Computed values

Calculations on CsRbKSb [P-3m1] with r2SCAN+rVV10 yield a calculated lowest direct energy gap with spin–orbit effects of 0.55 eV.